Computed values

r2SCAN meta-GGA predicts that the gamma-Si3N4 (111) surface (space group Fd-3m, No. 227) (outermost layer a half-occupied layer of Si, subsurface Si and 4 N) has a surface energy of 3.9 J/m2. Experiment gives Si3N4 (phase not stated) a mean surface energy of 1.8 J/m² (powder, clean, not oxidised).
r2SCAN meta-GGA predicts that the (110) surface of Sr3Ru2O9 (space group P-1) (ending in O over Sr2O4, O and 2 O) has a surface energy of 0.6 J/m2.
r2SCAN meta-GGA gives the La2Rh6B (100) surface (space group Fm-3m, No. 225) (outermost layer a half-occupied layer of La2Rh2, subsurface Rh4B) a surface energy of 1.9 J/m2.
r2SCAN+rVV10 predicts that the SrBr2 (100) surface (space group Pnma, No. 62) (outermost layer Br, subsurface Br and Sr) has a surface energy of 0.2 J/m2.
r2SCAN meta-GGA predicts that the Y4Hf3O12 (01-1) surface (space group P-1, No. 2) (outermost layer 2 O, subsurface O) has a surface energy of 1.1 J/m2.
r2SCAN meta-GGA gives the Ru2FeSi (110) surface (space group Fm-3m, No. 225) (outermost layer Ru2FeSi, subsurface Ru2FeSi) a surface energy of 2.5 J/m2.
r2SCAN meta-GGA gives the (001) surface of La2ScRhO6 (space group P21/c) (ending in half a plane of La2O2 over 2 O) a surface energy of 2.1 J/m2.
r2SCAN meta-GGA predicts that the (10-10) surface of PdAuBi2 (space group P-3m1) (ending in Bi over PdAu) has a surface energy of 0.6 J/m2.
r2SCAN meta-GGA gives the InRhO3 perovskite (100) surface (outermost layer 2 O, subsurface InO) a surface energy of 1.7 J/m2.
r2SCAN meta-GGA gives the zircon-type NbBO4 (110) surface (outermost layer 2 O, subsurface NbB) a surface energy of 1.6 J/m2.
r2SCAN meta-GGA gives the BaSi (010) surface (space group Cmcm, No. 63) (outermost layer Ba, subsurface Si) a surface energy of 0.3 J/m2.
r2SCAN meta-GGA predicts that the Mo2N (010) surface (space group Pbcn, No. 60) (outermost layer N, subsurface 2 Mo) has a surface energy of 2.6 J/m2.